DFT results

BN (F-43m), P on B's site, neutral; PBEsol (partly with r2SCAN force constants) + T-matrix (remark: not checked against measurements; from a small supercell, whose images affect the defect strongly); first (lowest) phonon-scattering resonance frequency, from phase shifts, whether sharp or broad 8.0 THz
wurtzite beryllium oxide, substitutional germanium impurity at the beryllium site, charge +2; r2SCAN + T-matrix (remark: not checked against measurements; the defect's scattering is probably a little low; a charged defect's resonance can depend on the cell's size); first (lowest) phonon-scattering resonance frequency, from phase shifts, whether sharp or broad 5.3 THz
3C-silicon carbide, substitutional copper impurity at the carbon site, charge +2, 1 unpaired electron; r2SCAN + T-matrix (remark: not checked against measurements; the defect's scattering is probably a little low; a charged defect's resonance can depend on the cell's size; leaves out scattering by the defect's spin or reorientation; rough, as its electronic state depends on the k-points); first (lowest) phonon-scattering resonance frequency, from phase shifts, whether sharp or broad 2.7 THz
diamond cubic silicon (Fd-3m, no. 227), substitutional gallium, charge -1; HSE06 (partly with r2SCAN force constants) + T-matrix (remark: not checked against measurements); first (lowest) phonon-scattering resonance frequency, from phase shifts, whether sharp or broad 3.2 THz
wurtzite aluminum nitride (P6_3mc, no. 186), substitutional arsenic impurity at the aluminum site, charge -2, As relaxed off the site; r2SCAN + T-matrix (remark: not checked against measurements; the defect's scattering is probably a little low; a charged defect's resonance can depend on the cell's size); first (lowest) phonon-scattering resonance frequency, from phase shifts, whether sharp or broad 2.9 THz
periclase (magnesium oxide), substitutional rhenium impurity at the magnesium site, charge +2, 3 unpaired electrons; PBEsol (partly with r2SCAN force constants) + T-matrix (remark: not checked against measurements; the defect's scattering is probably a little low; a charged defect's resonance can depend on the cell's size; leaves out scattering by the defect's spin or reorientation); first (lowest) phonon-scattering resonance frequency, from phase shifts, whether sharp or broad 4.1 THz
carbon (Fd-3m, no. 227), substitutional gold, neutral, 3 unpaired electrons; r2SCAN + T-matrix (remark: not checked against measurements; leaves out scattering by the defect's spin or reorientation); first (lowest) phonon-scattering resonance frequency, from phase shifts, whether sharp or broad 4.6 THz
β-gallium oxide (C2/m, no. 12), substitutional copper impurity at the gallium site, octahedral Ga site, neutral, 2 unpaired electrons; PBEsol (partly with r2SCAN force constants) + T-matrix (remark: not checked against measurements; leaves out scattering by the defect's spin or reorientation); first (lowest) phonon-scattering resonance frequency, from phase shifts, whether sharp or broad 4.9 THz
wurtzite GaN (P63mc), interstitial Cu, charge +1; PBEsol (partly with r2SCAN force constants) + T-matrix (remark: not checked against measurements; the defect's scattering is probably a little low; a charged defect's resonance can depend on the cell's size); first (lowest) phonon-scattering resonance frequency, from phase shifts, whether sharp or broad 2.7 THz
zincblende GeSi (F-43m, no. 216), substitutional hafnium impurity at the germanium site, ordered model, neutral, Hf relaxed off the site; r2SCAN + T-matrix (remark: not checked against measurements; the real, disordered material conducts heat much less well); first (lowest) phonon-scattering resonance frequency, from phase shifts, whether sharp or broad 1.3 THz
zincblende indium arsenide (F-43m, no. 216), substitutional niobium impurity at the indium site, charge +1, 1 unpaired electron; r2SCAN + T-matrix (remark: not checked against measurements; the defect's scattering is probably a little low; a charged defect's resonance can depend on the cell's size; leaves out scattering by the defect's spin or reorientation; the host's gap nearly or wholly closes in this functional; sensitive to a small gap between the defect's levels); first (lowest) phonon-scattering resonance frequency, from phase shifts, whether sharp or broad 1.9 THz
zincite (zinc oxide), iron at an interstitial site, charge +2, 4 unpaired electrons; HSE06 (partly with r2SCAN force constants) + T-matrix (remark: not checked against measurements; the defect's scattering is probably a little low; a charged defect's resonance can depend on the cell's size; leaves out scattering by the defect's spin or reorientation); first (lowest) phonon-scattering resonance frequency, from phase shifts, whether sharp or broad 1.7 THz
alpha-Al2O3 (R-3c), Ta on Al's site, neutral, 2 unpaired electrons; HSE06 (partly with r2SCAN force constants) + T-matrix (remark: not checked against measurements; leaves out scattering by the defect's spin or reorientation; the force constants are rough); first (lowest) phonon-scattering resonance frequency, from phase shifts, whether sharp or broad 3.7 THz
ZnInGaO4 (R3m), Ir on In's site, ordered model, neutral; HSE06 (partly with r2SCAN force constants) + T-matrix (remark: not checked against measurements; the real, disordered material conducts heat much less well); first (lowest) phonon-scattering resonance frequency, from phase shifts, whether sharp or broad 3.8 THz
rutile SnO2 (P42/mnm), interstitial Fe, charge +2, 4 unpaired electrons; HSE06 (partly with r2SCAN force constants) + T-matrix (remark: not checked against measurements; the defect's scattering is probably a little low; a charged defect's resonance can depend on the cell's size; leaves out scattering by the defect's spin or reorientation); first (lowest) phonon-scattering resonance frequency, from phase shifts, whether sharp or broad 2.9 THz
zincblende boron phosphide, substitutional germanium impurity at the boron site, charge +1; PBEsol (partly with r2SCAN force constants) + T-matrix (remark: not checked against measurements; from a small supercell, whose images affect the defect strongly); first (lowest) phonon-scattering resonance frequency, from phase shifts, whether sharp or broad 4.8 THz